First-principles data

Crystal	Symmetry	Case	Theory	Remark	Result
monoclinic HfO2	P2_1/c, no. 14	In at the Hf position paired with Zr at the Hf position (InHf–ZrHf), charge -1, atom: Zr with 7 O at 2.01 to 2.28 Å, part of the defect	HSE06 ΔSCF on r2SCAN geometries	such values missed their lab check, which had only other elements	ΔE_B(Zr 3d) relative to Zr_Hf (q = 0) -0.29 eV
ZrSiO4	I4_1/amd, no. 141	N at the O position paired with P at the Si position (NO–PSi), charge -2, atom: Zr with 7 O at 2.05 to 2.44 Å and 1 N at 2.16 Å, 2.2 Å from the defect	HSE06 ΔSCF on r2SCAN geometries	such values missed their lab check, which had only other elements	Zr 3d core-electron binding energy shift (ΔCEBE) relative to the pristine lattice -1.52 eV
cubic Y2O3	Ia-3, no. 206	Zr at the Y position paired with an O vacancy (ZrY–VO), charge +1, on the Y site with 6 O at 2.25 to 2.33 Å, atom: Zr with 5 O at 2.08 to 2.22 Å, part of the defect	PBEsol ΔSCF on r2SCAN geometries	such values missed their lab check, which had only other elements	ΔE_B(Zr 3d) relative to Zr_Y (q = +1) -0.89 eV
monoclinic ZrO2	P21/c	N on O's site next to Ti on Zr's site, charge -1, on the O site with 4 Zr at 2.15 to 2.27 Å, atom: Zr with 6 O at 2.06 to 2.28 Å and 1 N at 2.17 Å, 2.2 Å from the defect	r2SCAN ΔSCF	such values missed their lab check, which had only other elements	Zr 3d core-electron binding energy shift (ΔCEBE) relative to the pristine lattice -0.61 eV; initial-state contribution to the Zr 3d core-level shift relative to the perfect crystal -0.46 eV; final-state term of the Zr 3d CLS (referenced to the defect-free bulk) -0.15 eV
orthorhombic Hf0.5Zr0.5O2(100)/amorphous SiO2 stack	-	Zr atom (bonded to 6 O at 1.99 to 2.47 Å; 2.3 Å from the defect's centre; 1.5 Å into the orthorhombic Hf0.5Zr0.5O2 from the interface) at an O vacancy (charge +2; 0.4 Å into the orthorhombic Hf0.5Zr0.5O2 from the interface) in a stack	PBEsol ΔSCF on HSE06 geometries	atoms' shifts narrowly missed their lab check; one small model of the interface; the alloy is an ordered stand-in	Zr 3d binding energy shift with respect to the same atom without the defect 0.52 eV; Zr 3d ΔBE, initial-state part (with defect minus without, same atom) 0.56 eV; contribution of final-state screening to the zirconium 3d XPS shift compared with the same atom without the defect -0.04 eV